The reaction Ru(dmbd)(CO)3 → Ru(dmbd)(CO)2* + CO (Ru(dmbd)(CO)3 = tricarbonyl(2,3-dimethylbutadiene)ruthenium) on amorphous HfO2 with 6.7 OH per nm² (1.19 nm² cell) was studied in rev-vdW-DF2//r²SCAN+rVV10 (remark: not checked against measurements; one patch of a glass that a learned potential made), where its reaction energy including product desorption, relative to the separated reactants, with the surface annealed equals 0.56 eV.

Within rev-vdW-DF2//r²SCAN+rVV10, an inhibitor layer of pinacolborane (bound by HBpin → BC6H12O2* + ½ H2) on bare Ru(0001) (1.57 nm² cell) (remark: r2SCAN+rVV10 missed its lab check on layers' densities and losses) is found to have a differential reaction energy per molecule between coverages of 0 and 0.6 nm⁻² of -1.14 eV.

Within rev-vdW-DF2//r²SCAN+rVV10, the reaction TiI4 → TiI3* + I* at a full inhibitor layer of butanethiol (bound by BuSH → C4H9S* + ½ H2; 5.6 per nm²) on pristine (100) surface of TiN (1.78 nm² cell) (remark: not checked against measurements; from a constrained structure, not a true saddle; its electronic state is in doubt; the inhibitors move aside, over an unknown barrier; the reference layer relaxed to a lower form) is found to have a ΔE‡ relative to the separated reactants of 3.34 eV, an activation barrier from the adsorbed state of 3.75 eV and an ETS(inhibited) − ETS(uninhibited), each at its best site of 6.44 eV.

Within transition-state theory on rev-vdW-DF2//r²SCAN+rVV10, the reaction Mo(NtBu)2(NMe2)2 → Mo(NtBu)2(NMe2)* + NMe2* (Mo(NtBu)2(NMe2)2 = bis(tert-butylimido)bis(dimethylamido)molybdenum) at a full inhibitor layer of butanethiol (bound by BuSH → C4H9S* + ½ H2; 6.1 per nm²), less one molecule per cell, on bare W(110) (1.48 nm² cell, gas at 10 Pa) (remark: not checked against measurements; a surface atom is drawn up, over an unknown barrier; from a constrained structure, not a true saddle; the final products' energy is unknown; the reference layer relaxed to a lower form; with estimated vibrations) is found to have a base-10 logarithm of the per-site net rate in s⁻¹ at 150 °C, assuming no competing reactions of -79.3, a base-10 logarithm of the per-site net rate in s⁻¹ at 250 °C, assuming no competing reactions of -65.4 and a base-10 logarithm of the per-site net rate in s⁻¹ at 350 °C, assuming no competing reactions of -56.0.